When κ-carbide Fe₃AlC (under biaxial strain of -2.25% in the (110) plane, other dimensions fixed) is calculated with PBEsol, the net magnetic moment μ is 0.27 μB/atom.
When FeIr (space group R-3m) (-1.5% biaxial strain in the (0001) plane) is calculated with PBEsol, the net magnetic moment μ is 0.00 μB/atom.
When Fe5Co2Pd2Ni (space group Amm2) (+2% uniaxial strain along [100], other dimensions held) is calculated with PBEsol, the net magnetic moment μ is 1.87 μB/atom.
When LiNd₂AgSb₄ (space group No. 115) is calculated with PBE, the net magnetic moment μ is 0.79 μB/atom.
We ran PBE+U on Sr2TiMnO6 (space group Fm-3m) and found that its net magnetic moment μ is 0.00 μB/atom.
We ran PBE on Fe₂CoPt (space group No. 38) (+3% strain along [001], no Poisson relaxation) and found that its net magnetic moment μ is 1.91 μB/atom.
We ran PBE on B2 TiAu (space group No. 221) and found that its net magnetic moment μ is 0.50 μB/atom.
We ran PBEsol on FePb2TaO6 (space group Fm-3m) (remark: not the ground state) and found that its net magnetic moment μ is 0.50 μB/atom.
When Na₃FeTi₇O₁₇ (space group No. 8) is calculated with r2SCAN, the net magnetic moment μ is 0.18 μB/atom.
We ran PBE on IrCo (space group No. 166) (-0.8% strain applied along the [11-20] axis) (remark: not the ground state) and found that its net magnetic moment μ is 0.83 μB/atom.
We ran PBE on Mn₃FeSi₄ (space group No. 146) (-1% strain applied along the [0001] axis) and found that its net magnetic moment μ is 0.37 μB/atom.
When NiAs-type chromium antimonide (external pressure of 7.5 GPa) is calculated with PBE, the net magnetic moment μ is 1.16 μB/atom.
When MnVSi₂ (space group No. 4) (-3.6% strain along [010], no Poisson relaxation) is calculated with PBEsol, the net magnetic moment μ is 0.15 μB/atom.
When VNiGeSi (space group No. 31) is calculated with LAK, the net magnetic moment μ is 0.26 μB/atom.
We ran PBEsol on NbV₃O₈ (space group No. 10) ([100], [010] shear strain component = +3.6%) and found that its net magnetic moment μ is 0.33 μB/atom.
We ran PBEsol on K₂FeCoSe₄ (space group No. 5) and found that its net magnetic moment μ is 0.13 μB/atom.
We ran PBEsol on Pt₃Fe₃Co₂ (space group No. 115) and found that its net magnetic moment μ is 1.59 μB/atom.
We ran PBE+U on Cs₃Cr₅O₉ (space group No. 157) and found that its net magnetic moment μ is 0.88 μB/atom.
We ran rVV10 on SnMgTiTe₄ (space group No. 160) and found that its net magnetic moment μ is 0.05 μB/atom.
We ran r2SCAN on Na₂Li₂V₅O₁₂ (space group No. 147) and found that its net magnetic moment μ is 0.24 μB/atom.
We ran LDA on HfVSe₄ (space group No. 7) (biaxial ε∥ = -0.75%, (001) plane) and found that its net magnetic moment μ is 0.17 μB/atom.
We ran LDA on nickel phosphorus trisulfide (space group No. 12) (+1% strain applied along the [100] axis) and found that its net magnetic moment μ is 0.00 μB/atom.
We ran HSE06 on Mn2Te3 (space group R-3c) (+1.6% biaxial strain in the (0001) plane) and found that its net magnetic moment μ is 0.00 μB/atom.
When RbKVF₅ (space group No. 12) is calculated with PBE+U, the net magnetic moment μ is 0.00 μB/atom.